First-principles data

At the PET-OMat-S (machine-learned potential) level, a neutral Ga interstitial in In2GaN3 (P3m1) (36-atom cell, from the pure elements) shows an energy of formation of 3.4 eV. At the DFT-LDA level, a neutral As vacancy (7-fold site) in ZrAs2 (Pnma) (24-atom cell, As-rich) shows an energy of formation of 2.7 eV. At the r2SCAN meta-GGA level, a neutral O vacancy (site 5 of 5) in coesite (SiO2) (C2/c) (24-atom cell, O-rich) shows an energy of formation of 5.9 eV. At the r2SCAN meta-GGA level, a neutral vacancy on the hafnium sublattice (V_Hf) (site 2 of 2) in ordered Hf0.75Zr0.25O2 (P-42m) (24-atom cell, from the pure elements) shows an energy of formation of 17.1 eV.